Computed values

formula & symmetry & method & cell volume per atom [Å³/atom] \\
\hline
Mo2SiO5 & R-3 & r²SCAN & 11.8 \\
Hg5GaP2O & Pna21 & r²SCAN+rVV10 & 22.2 \\